Calculated properties

low-density a-InGaZnO4 (ρ = 4.75 g/cm³), O atom (bonded to 3 In at 2.09 to 2.11 Å), defect-free, quenched sample 2 | LAK on r2SCAN geometries (remark: such values missed their lab check; a learned potential made the glass) | C_Q (e²qQ/h) of ¹⁷O: 3.85 MHz
am-Ga2O3, Ga atom (with a share of the trapped electrons; neighbours O at 1.87 and 1.91 Å; H at 1.66 Å; nearest metal Ga at 2.41 Å; 1.66 Å from the defect) at an O vacancy holding one H (charge -1; as H on metal; the missing O was bonded to 4 Ga; nearest metals Ga at 1.9 Å, Ga at 2.1 Å, Ga at 2.2 Å, Ga at 2.3 Å and Ga at 3.2 Å) | r2SCAN meta-GGA (remark: not checked against measurements; a learned potential made the glass; metals trap two of the electrons, and in HSE06 such forms are almost never as stable as charge +1; without the cell's charged background, about 0.2 eV higher per unit of positive charge; with the core hole its sign may differ) | Ga 1s binding energy shift without final-state effects, relative to the Ga average in the defect-free film: 0.07 eV | initial-state gallium 1s core-electron binding energy minus that of the same atom without the defect: 0.15 eV
a-InGaZnO (In:Ga:Zn = 1:2:1), H atom (neighbours Ga at 1.58 Å (which has 3 O); nearest O at 2.45 and 2.64 Å) at an O vacancy holding one H (charge 0; as H on metal; the missing O was bonded to 2 Ga and 1 Zn; nearest metals Ga at 1.6 Å, Zn at 2.1 Å, Ga at 2.3 Å, Ga at 3.1 Å and Zn at 3.1 Å) | HSE06 on r2SCAN geometries (remark: a learned potential made the glass; this form is never the stable one in HSE06) | integrated s spin density within the atom's PAW sphere: 0.008 electrons
orthorhombic LuPt2Si in Pnma, no. 62, r2SCAN structure, axes c < b < a | r2SCAN + spin-orbit coupling + Boltzmann transport with a constant relaxation time (remark: the same calculation in r2SCAN missed its lab check on Hall coefficients for a constant mean free path) | weak-field ordinary Hall coefficient at 295 K with the magnetic field along the a axis: -2.21 ×10⁻¹⁰ m³/C | ordinary RH at 295 K (H ∥ b, low-field limit, negative if electron-like): -5.47 ×10⁻¹⁰ m³/C | low-field ordinary Hall coefficient RH at 295 K for B ∥ c: -0.953 ×10⁻¹⁰ m³/C | direction-averaged ordinary low-field Hall coefficient RH at 295 K (negative for electrons): -2.88 ×10⁻¹⁰ m³/C
a-InGaZnO (In:Ga:Zn = 3:1:2), Ga atom (bonded to 4 O at 1.83 to 1.91 Å), defect-free, quenched sample 5 | r2SCAN with semicore states (remark: such values missed their lab check; a learned potential made the glass) | C_Q (e²qQ/h) of ⁷¹Ga: -14.6 MHz
polar orthorhombic (Pca21) Hf0.5Zr0.5O2 with In on 12.5% of the cation sites and Ta on 12.5% of the cation sites, stress-free, one quasi-random Hf12Zr12In4Ta4O64 cell, lowest unconstrained path found for polarization reversal in 32 formula units | r2SCAN+rVV10 | saddle-point volume per cation site: 33.55 Å3 | computed band-gap energy (at the transition state): 4.21 eV
Al,Ga-codoped polar orthorhombic (Pca2_1) Hf0.5Zr0.5O2 with Al on 6.25% and Ga on 6.25% of the cation sites and compensating vacancies on 3.12% of the O sites, stress-free, one quasi-random Hf14Zr14Al2Ga2O62 cell | DFT (PBEsol) (remark: the polar phase is strongly distorted) | ⟨ε^S⟩, static relative permittivity: 25.3 | εaa(0) at fixed strain, a being the long axis: 21.0 | strain-clamped static dielectric constant εbb: 26.3 | εc at fixed strain (static, polar axis): 28.6
CH2NH on the Si/Ti-terminated C54 TiSi2(131) surface (a < b < c setting) | rev-vdW-DF2 (remark: this method missed its lab check on binding energies) | G_ads (harmonic), 10 Pa, 200 °C: -0.87 eV | G_ads (harmonic), 10 Pa, 300 °C: -0.60 eV | G_ads (harmonic), 10 Pa, 400 °C: -0.32 eV
InP(110) + 16.3 F/nm² (adsorbed on the bare surface), 1.47 nm² cell | r2SCAN+rVV10 (remark: a rebuilt layer, which a real surface needn't reach; from a provisional projection) | average ICOHP per intact P–In backbond prior to modification, for raised surface P coordinated to 3 added F: -5.07 eV | avg. intact P-In back-bond ICOHP (after modification, lifted surface P bonded to 3 added F): -3.06 eV
NiAl(110) + 17.3 Br/nm² (adsorbed on the bare surface), 0.92 nm² cell | rev-vdW-DF2//r2SCAN+rVV10 (remark: a rebuilt layer, which a real surface needn't reach; r2SCAN+rVV10 missed its lab check on level shifts) | work function Φ: 5.34 eV | change in work function from the unmodified surface: 0.45 eV
tBuNH2 adsorbed on bare Cu(111), coverage 1.14 per nm², intact | rev-vdW-DF2 (remark: the same calculation in r2SCAN+rVV10 missed its lab check) | adsorbate binding energy Eb (more negative = stronger binding): -0.91 eV
the gas-phase dissociative ionization e⁻ + SnH2(PMe3) → SnH2⁺ (as loosely held pieces) + PMe3 + 2 e⁻ | ωB97M-V//ωB97X-D3(BJ) (remark: not checked against measurements) | thermodynamic threshold (T = 0 K): 8.84 eV
Yb-doped polar orthorhombic ZrO2 (Pca2₁) with Yb on 12.5% of cation sites and charge-compensating vacancies on 3.12% of O sites, stress-free, one quasi-random Zr28Yb4O62 cell, single domain, axis 1 the long one and 3 along the polarization as counted from fluorite | r2SCAN meta-GGA (remark: not checked against measurements) | elastic stiffness constant C44: 52 GPa | elastic stiffness constant C55: 58 GPa | elastic stiffness constant C66: 91 GPa
orthorhombic hafnium oxide (HfO2) in Pca21, no. 29, pair made of an O vacancy defect and a C substitutional on O, charge -1, spin 1/2, on the O site with 3 Hf at a mean 2.10 Å and the O site with 4 Hf at a mean 2.18 Å, about C1 symmetry, nucleus: Hf with 5 O at 2.09 to 2.22 Å and 1 C at 2.10 Å, 3.91 Å from the atom with the most spin | DD-PBE0 on HSE06 geometries (remark: hardly checked against measurements for such a metal; this charge is never the stable one; the electron may be partly the host's own; the orbital term is left out, and may be large; the isotropic part lacks core polarization) | isotropic hyperfine coupling constant of ¹⁷⁷Hf: 23.4 MHz | dipolar ¹⁷⁷Hf hyperfine coupling constant T (A∥ = a_iso + 2T): 5.59 MHz
gas-phase dissociative ionization e⁻ + AlCl(OSiMe3) → Al(OSiMe3) + Cl⁺ + 2 e⁻ | B2GP-PLYP-D3(BJ)//ωB97X-D3(BJ) (remark: not checked against measurements) | thermodynamic threshold (T = 0 K): 15.87 eV
bare, unpassivated (110) RuAl, N atom (bonded to N, and to Ru of the surface) of intact adsorbed N2, coverage 1.00 per nm² | RPBE ΔSCF on r2SCAN+rVV10 geometries (remark: its lab check passed, but had no case like this) | N 1s core-level binding energy (CLBE, Fermi-level reference, aligned to one measured peak): 400.11 eV
orthorhombic Hf0.5Zr0.5O2 capacitor with W(001) electrodes and 6.0 excess oxygen atoms per nm², Zr atom (bonded to 7 O at 2.08 to 2.25 Å and 1 H at 2.38 Å; bonded to the added H; 2.7 Å into the orthorhombic Hf0.5Zr0.5O2 from the electrode's outer plane that the polarization points towards) at interstitial H (0.4 Å outside the electrode's outer plane that the polarization points towards) in a stack | r2SCAN ΔSCF (remark: atoms' shifts narrowly missed their lab check; one small model of the interface; the stack has a lower, rebuilt form; a final state screened by an electron from the metal, up to 1 eV under the poorly screened one; the oxide's binding energies are probably too high) | ΔEB(Zr 3d) relative to ZrF4 vapor (solid referred to the Fermi level, vapor to the vacuum level): -9.32 eV
amorphous SiO2 with 4.1 OH per nm², carrying the product of O-H* + MoCp2H2 → O-MoH(C5H5)2* + H2, reaction MoH(C5H5)2* + H2 → MoH2(C5H5)2* + H* (with that H on an atom that held the fragment), 1.45 nm² cell, gas at 10 Pa | transition-state theory on optB88-vdW//r2SCAN+rVV10 (remark: not checked against measurements; an approximate top, which may be no true saddle; one patch of a glass that a learned potential made; the precursor's own reaction is doubtful; the slab has a lower form) | Arrhenius activation energy referenced to the adsorbed state at 250 °C: 1.22 eV | log10 of the rate constant from the adsorbed state in s⁻¹ at 250 °C: -0.1 | log10 of the one-way (forward) rate per site in s⁻¹ at 250 °C, with no reverse reaction: -7.4
Re at the bcc-Mo Σ17 (530)[001] symmetric tilt grain boundary, one solute atom per 0.87 nm² | r2SCAN meta-GGA (remark: not checked against measurements) | E_seg^FS (substitutional site in bulk Mo → as-cleaved surface site, negative = bound): 0.20 eV
amorphous In-Zn oxide (In:Zn = 1:2), Zn atom (bonded to 3 O; 3.28 Å from the defect) at interstitial H (charge +1; as a hydroxyl; nearest metals Zn at 2.3 Å, In at 2.6 Å, In at 2.8 Å, In at 2.9 Å and Zn at 3.2 Å) | LAK on r2SCAN geometries (remark: such values missed their lab check; a learned potential made the glass) | ⁶⁷Zn NQCC (C_Q): 55.4 MHz
monoclinic ZrO2 in P21/c, Cr on Zr's site, net spin 1 μB at charge +1 and 2 μB at charge 0 | HSE06 hybrid DFT (remark: the host also self-traps holes; such energies were too low in their lab check) | vertical photoionisation energy for hole release from charge state +1: 2.21 eV
gas-phase reaction SiI3OCH(CH3)2 → CH3CHCH2 + SiI3OH | r2SCAN-D4//PBE0-D3(BJ) (remark: not checked against measurements) | reaction enthalpy at 298 K: 74.1 kJ/mol
gaseous PtBr2(CO)⁻, doublet, anion of: dibromo(carbonyl)platinum | ωB97X-D3(BJ) | shortest centre–ligand Pt–Br bond distance: 2.445 Å | longest Pt–Br distance from the central atom to a ligand: 2.538 Å | r(Pt-C): 1.832 Å | θ(Br–Pt–Br): 104 ° | θ_min(Br–Pt–C): 93 ° | ∠(Br–Pt–C)_max: 163 °
AlB2-type VB2 in P6/mmm | RPBE//rev-vdW-DF2 (remark: not checked against measurements) | formation enthalpy at 298 K including harmonic vibrational contributions: -0.728 eV per atom